Calculated properties

Crystal & Symmetry & Case & Theory & ¹³C Fermi contact term a [MHz] & Axial component b of the carbon-13 hyperfine tensor (A∥ = a + 2b) [MHz] & Spin density integrated over the atom's Voronoi cell [electrons] & l = 0 projected spin population in the atom's PAW sphere [electrons] & Integrated p spin density inside the atomic PAW sphere [electrons] \\
\hline
4H-silicon carbide & P6_3mc, #186 & carbon divacancy, 4H polytype, charge +1, spin 1/2, on the hexagonal site of C and the quasi-cubic site of C, about Cs symmetry, nucleus: C with 4 Si at 1.86 to 1.90 Å, 1.86 Å from the atom with the most spin, mean of 2 alike & HSE & 26.0 & 5.47 & 0.055 & 0.004 & 0.028 \\